DD-RSH-CAM run on Si2O3 in R-3c, no. 167 finished: computed band gap Eg = 7.91 eV